First-principles data

When B13C2 (R-3m) is measured, the shear modulus is 203 GPa and the Young's modulus is 480 GPa. According to r2SCAN meta-GGA, rhombohedral B₁₃C₂ has a shear modulus of 165 GPa and a tensile modulus of 399 GPa.
According to r2SCAN meta-GGA, Al₇Au₄Y₃ in C2/m has a shear modulus of 62 GPa and a tensile modulus of 155 GPa.
According to r2SCAN meta-GGA, Mg₃Se₂S in P3̄m1 has a shear modulus of 49 GPa and a tensile modulus of 120 GPa.
According to DFT-LDA, TiHoGe in P4/nmm has a shear modulus of 48 GPa and a tensile modulus of 126 GPa.
At the r2SCAN+rVV10 level, ReSeS in P-1 shows a shear modulus of 33 GPa and a tensile modulus of 82 GPa.
At the r2SCAN meta-GGA level, Ti2V2Ru in I4/mmm shows a shear modulus of 80 GPa and a tensile modulus of 204 GPa.
According to r2SCAN+rVV10, ordered Hf₀.₅Zr₀.₅S₃ in Pm has a shear modulus of 27 GPa and a tensile modulus of 68 GPa.
At the r2SCAN meta-GGA level, SnHgCuAgSe₄ in I4̄ shows a shear modulus of 17 GPa.
According to r2SCAN meta-GGA, G-phase Ni₁₆Nb₆Ge₇ has a shear modulus of 97 GPa and a tensile modulus of 253 GPa.
According to r2SCAN+rVV10, InMgSc₃ in Cmcm has a shear modulus of 35 GPa and a tensile modulus of 88 GPa.
At the r2SCAN meta-GGA level, ZnPtMg in Cmcm shows a shear modulus of 40 GPa and a tensile modulus of 106 GPa.
At the r2SCAN meta-GGA level, Sr₂MgP₂O₈ in P2₁/c shows a shear modulus of 39 GPa and a tensile modulus of 101 GPa.
According to r2SCAN meta-GGA, Sc2InN in P63/mmc has a shear modulus of 75 GPa and a tensile modulus of 183 GPa.
At the r2SCAN+rVV10 level, SnZnSbAs in Cc shows a shear modulus of 31 GPa and a tensile modulus of 79 GPa.
At the r2SCAN+rVV10 level, BiPt₃Ba₆ in P2₁/m shows a shear modulus of 12 GPa and a tensile modulus of 33 GPa.
At the r2SCAN meta-GGA level, Y₁₃Gd₃O₂₄ in P1 shows a shear modulus of 65 GPa and a tensile modulus of 169 GPa.